Simulation summary

| formula | case | method | remark | result |
|---|---|---|---|---|
| the aqueous cleavage of the Si-Si bond of SiH-Si across the dimer of a nine-atom cage cut from Si(100) and capped with H (a cluster model of silicon) by HF | 3 further explicit waters, etchant at 1 mol/L, direct path with no adduct | ωB97M-V/C-PCM//B3LYP-D4 | this method missed its lab check; in ωB97M-V/SMD it lies below a neighboring minimum, so is no barrier from that side | Gibbs energy ΔG of transition state 2 (transfer of hydrogen) relative to the infinitely separated reactants at 25 °C 92.0 kJ mol⁻¹ |
| the aqueous cleavage of the Si-O bond of Si(OH)2F-OSiH3 (a cluster model of SiO2) by water (helped by HF) | 3 further explicit waters, etchant at 1 mol/L, associative path | ωB97M-V/SMD//B3LYP-D4 | this method missed its lab check; in ωB97M-V/SMD it lies below a neighboring minimum, so is no barrier from that side | Gibbs energy ΔG of transition state 2 (transfer of hydrogen) relative to the infinitely separated reactants at 25 °C 57.7 kJ mol⁻¹ |
| HF-induced splitting of the Si–N bond in a water-solvated silicon nitride cluster (Si(NHSiH$_{3}$)$_{2}$F-NHSiH$_{3}$) | 3 added explicit waters, c(etchant) = 1 mol/L, along the associative path | PBE0-D3(BJ)/SMD//B3LYP-D4 | this method missed its lab check; in ωB97M-V/SMD it lies below a neighboring minimum, so is no barrier from that side | Gibbs energy ΔG of transition state 2 (transfer of hydrogen) relative to the infinitely separated reactants at 25 °C 27.1 kJ mol⁻¹ |
| cleavage of the Ge–O bond by H$_{3}$PO$_{4}$ in water for the GeH$_{2}$(SiH$_{3}$)-OH cluster model of SiGe | 3 added explicit waters, c(etchant) = 1 mol/L, along the associative path | LC-ωPBE-D3(BJ)/SMD//B3LYP-D4 | this method missed its lab check; no saddle was found, so a constrained structure stands in for it | Gibbs free energy change ΔG on going from the separated reactants to the second TS (Ge–O scission) at 25 °C 14.4 kJ mol⁻¹ |